With r2SCAN meta-GGA, we obtain for YRhAuAg (#47) (remark: doubtful) a mean density of states in a window of roughly ±0.4 eV centred on EF of 0.208 states/eV per atom.
With r2SCAN+SOC, we obtain for La₆InPbGe (#174) a mean density of states in a window of roughly ±0.4 eV centred on EF of 1.141 states/eV per atom and a ΔH_mix relative to La₆InGe₂ (P6̄2m) and La₆InPb₂ (P6̄2m) of 1.020 meV/atom.
Calculations on ordered Ba₀.₅Sr₀.₅Te(110) (#123) (6.8 Å thin film) with rev-vdW-DF2 (remark: doubtful: it includes the strain energy of another functional's geometry) yield an E_surf of 0.4 J/m^2.
With r2SCAN meta-GGA, we obtain for Sc3RhPd2Ga3 (P-62m) a mean density of states in a window of roughly ±0.2 eV centred on EF of 0.604 states/eV per atom.
With vdW-DF-cx, we obtain for SrNi₄P₂(001) (#136) (8.7 Å thin film) (remark: doubtful: it includes the strain energy of another functional's geometry) an E_surf of 1.9 J/m^2.
With vdW-DF-C09, we obtain for HfNbZn₂ (#123) a mean density of states in a window of roughly ±0.4 eV centred on EF of 0.662 states/eV per atom.
Calculations on titanium-site zirconium (Zr_Ti) (3-fold site) in Ti₄W₄C₅ (#160) (1 out of 8) with r2SCAN meta-GGA yield a cell parameter a of 6.060 Å, a cell length c of 14.82 Å, an average distance from the impurity site to the 3 nearest atoms of 2.235 Å and a change in cell volume per atom of 1.528 %.
With HSE06 hybrid DFT, we obtain for Ta12Ag2Ir13 (Cm) (close pair) (remark: doubtful: it includes the strain energy of another functional's geometry) an E_int of the pair (< 0 for attraction) of -0.244 eV.